## layered hexagonal (held flat) Al0.67Sc0.33N with Si on 4.17% of the cation sites and C on 4.17% of the anion sites, stress-free, one quasi-random Al30Sc16Si2C2N46 cell
r²SCAN+rVV10 results
Bader charge of Al (average): 2.51 e
Bader charge of Sc (average): 1.87 e
Bader charge of Si (average): 3.07 e
Bader charge of N (average): -2.29 e
Bader charge of C (average): -2.85 e

## tetragonal (P42/nmc) ZrO2 co-doped with 6.25 at.% Al and 6.25 at.% Ta (cation basis), coherent with the (001) plane of the polar phase at +2% biaxial strain, in its own most stable orientation, one SQS supercell (Zr28Al2Ta2O64)
r²SCAN+rVV10 results
remark: the tetragonal cell is distorted, and is tetragonal only on average
Bader charge of Al (average): 2.58 e
Bader charge of Ta (average): 3.02 e

## layered hexagonal phase of AlN containing calcium at 16.7% and zirconium at 16.7% of the cation sites, constrained to stay flat, εxx = εyy = -2% referred to the wurtzite phase's (0001) plane, one SQS realization, Al32Ca8Zr8N48
r²SCAN+rVV10 results
Bader charge of Al (average): 2.50 e
Bader charge of Ca (average): 1.39 e
Bader charge of Zr (average): 2.29 e
Bader charge of N (average): -2.28 e